According to HSE06 with r2SCAN's spin-orbit shift, GeI2 on HgI2 has a computed lower sheet's gap of 2.56 eV and a computed upper sheet's gap of 2.66 eV.

At the HSE06 with r2SCAN's spin-orbit shift level, a bilayer with BiOCl on top of PdS$_2$ shows a computed lower sheet's gap of 2.21 eV and a computed upper sheet's gap of 3.51 eV.

According to HSE06 with r2SCAN's spin-orbit shift, a bilayer with SnS on top of GeI$_2$ has a computed lower sheet's gap of 2.66 eV and a computed upper sheet's gap of 2.13 eV.

At the HSE06 with r2SCAN's spin-orbit shift level, a bilayer with WTe$_2$ on top of PtSe$_2$ shows a computed lower sheet's gap of 1.74 eV and a computed upper sheet's gap of 1.14 eV.

At the HSE06 with r2SCAN's spin-orbit shift level, a bilayer with PtSeTe on top of PtTeS (remark: unreliable, as it has next to no gap) shows a computed lower sheet's gap of 1.23 eV and a computed upper sheet's gap of 1.13 eV.

At the HSE06 with r2SCAN's spin-orbit shift level, a bilayer with BN on top of GeH shows a computed lower sheet's gap of 1.95 eV and a computed upper sheet's gap of 5.65 eV.

According to HSE06 with r2SCAN's spin-orbit shift, a bilayer with GaSe on top of MoSTe has a computed lower sheet's gap of 1.49 eV and a computed upper sheet's gap of 2.98 eV.

According to HSE06 with r2SCAN's spin-orbit shift, a bilayer with PtSSe on top of GaS has a computed lower sheet's gap of 3.30 eV and a computed upper sheet's gap of 2.11 eV.

According to HSE06 with r2SCAN's spin-orbit shift, a bilayer with PtTeSe on top of Bi$_2$Se$_3$ has a computed lower sheet's gap of 0.915 eV and a computed upper sheet's gap of 1.13 eV.

At the HSE06 with r2SCAN's spin-orbit shift level, a bilayer with HfNCl on top of SiH shows a computed lower sheet's gap of 2.91 eV and a computed upper sheet's gap of 3.37 eV.

At the HSE06 with r2SCAN's spin-orbit shift level, a bilayer with MgPSe$_3$ on top of SnSb$_2$Te$_4$ shows a computed lower sheet's gap of 0.585 eV and a computed upper sheet's gap of 3.04 eV.

At the HSE06 with r2SCAN's spin-orbit shift level, MgBr2 on antimonene shows a computed lower sheet's gap of 1.47 eV and a computed upper sheet's gap of 5.90 eV.

According to HSE06 with r2SCAN's spin-orbit shift, a bilayer with SnSe$_2$ on top of HfNBr has a computed lower sheet's gap of 2.97 eV and a computed upper sheet's gap of 1.45 eV.

According to HSE06 with r2SCAN's spin-orbit shift, a bilayer with SnSb$_2$Te$_4$ on top of SnSe$_2$ (remark: unreliable, as it has next to no gap) has a computed lower sheet's gap of 1.45 eV and a computed upper sheet's gap of 0.585 eV.

According to HSE06 with r2SCAN's spin-orbit shift, a bilayer with Bi$_2$Se$_3$ on top of CdPSe$_3$ has a computed lower sheet's gap of 2.37 eV and a computed upper sheet's gap of 0.915 eV.

According to HSE06 with r2SCAN's spin-orbit shift, a bilayer with W$_{0.75}$Mo$_{0.25}$Te$_2$ on top of PtTe$_2$ has a computed lower sheet's gap of 0.646 eV and a computed upper sheet's gap of 1.22 eV.

According to HSE06 with r2SCAN's spin-orbit shift, a bilayer with MoSe$_2$ on top of PtO$_2$ has a computed lower sheet's gap of 3.43 eV and a computed upper sheet's gap of 1.79 eV.

At the HSE06 with r2SCAN's spin-orbit shift level, a bilayer with PbI$_2$ on top of SiH shows a computed lower sheet's gap of 2.91 eV and a computed upper sheet's gap of 2.54 eV.

At the HSE06 with r2SCAN's spin-orbit shift level, a bilayer with SnS on top of MoTe$_2$ shows a computed lower sheet's gap of 1.37 eV and a computed upper sheet's gap of 2.13 eV.

According to HSE06 with r2SCAN's spin-orbit shift, a bilayer with ZrSe$_2$ on top of PtSeS has a computed lower sheet's gap of 2.11 eV and a computed upper sheet's gap of 1.08 eV.

According to HSE06 with r2SCAN's spin-orbit shift, a bilayer with CF on top of BiOI has a computed lower sheet's gap of 2.01 eV and a computed upper sheet's gap of 4.91 eV.

At the HSE06 with r2SCAN's spin-orbit shift level, SnO on antimonene shows a computed lower sheet's gap of 1.47 eV and a computed upper sheet's gap of 3.96 eV.

At the HSE06 with r2SCAN's spin-orbit shift level, a bilayer with SnSe on top of HfNCl shows a computed lower sheet's gap of 3.37 eV and a computed upper sheet's gap of 1.51 eV.

At the HSE06 with r2SCAN's spin-orbit shift level, a bilayer with WSi$_2$N$_4$ on top of MoSeTe shows a computed lower sheet's gap of 1.59 eV and a computed upper sheet's gap of 2.73 eV.